With r2SCAN+rVV10, we obtain for Pd2CuSn [Fm-3m] (on the lattice of Ni2CuSn) a density of states within about 0.2 eV of the Fermi level of 0.308 states/eV per atom and a mean Fermi velocity of 10.86 10⁵ m/s.
Calculations on Ga4Ta3 [No. 71] with PBEsol yield a density of states within about 0.2 eV of the Fermi level of 0.507 states/eV per atom.
Calculations on Mo2Te6W [No. 12] (ε_biax = +2.4% in the (001) plane) with r2SCAN (remark: doubtful: the average over energy may be far from the value at the Fermi level itself, and can even change the other way) yield a density of states within about 0.2 eV of the Fermi level of 0.570 states/eV per atom.
Calculations on ZrTiPd2Cu2Al2 [P-4m2] (+1.5% uniaxial strain along [001]) with r2SCAN-L yield a density of states within about 0.2 eV of the Fermi level of 0.465 states/eV per atom, an energy relative to the unstrained cell of 0.854 meV/atom and a uniaxial stress, positive in tension of 0.876 GPa.
With r2SCAN, we obtain for N5Ti4 [No. 87] (applied [110]–[001] shear of +3.6%) a density of states within about 0.2 eV of the Fermi level of 0.231 states/eV per atom, an energy relative to the unstrained cell of 7.039 meV/atom and a shear stress of 6.147 GPa.
With LDA, we obtain for CoCu2Se4Ti [No. 121] a density of states within about 0.2 eV of the Fermi level of 0.691 states/eV per atom, a spin polarisation near the Fermi level of -90.18 % and a largest spin moment on one atom of 2.076 μB.
Calculations on β-SiZr [No. 63] (+2.25% strain along the [100] axis, no transverse cell relaxation) with r2SCAN-L yield a density of states within about 0.2 eV of the Fermi level of 0.283 states/eV per atom, a mean Fermi velocity of 4.443 10⁵ m/s, an energy relative to the unstrained cell of 5.936 meV/atom and a uniaxial stress, positive in tension of 4.884 GPa.
Calculations on AsC2Hf4Sn [No. 187] with rMGGAC yield a density of states within about 0.2 eV of the Fermi level of 0.238 states/eV per atom.
With HSE06, we obtain for MnPtCu2 [P4/mmm] (at 5 GPa) a density of states within about 0.2 eV of the Fermi level of 0.156 states/eV per atom, a spin polarisation near the Fermi level of -6.63 % and a largest spin moment on one atom of 4.313 μB.
With HSE12s, we obtain for AgCu2Ni [No. 10] a density of states within about 0.2 eV of the Fermi level of 0.276 states/eV per atom and a mean Fermi velocity of 9.365 10⁵ m/s.
With LDA, we obtain for Ge4Ir2Pt [No. 166] a density of states within about 0.2 eV of the Fermi level of 0.368 states/eV per atom.
Calculations on Ru3W [No. 44] (-3% uniaxial deformation along [001]) with PBEsol yield a density of states within about 0.2 eV of the Fermi level of 0.785 states/eV per atom, a mean Fermi velocity of 4.895 10⁵ m/s, an energy relative to the unstrained cell of 19.30 meV/atom and a uniaxial stress, positive in tension of -14.79 GPa.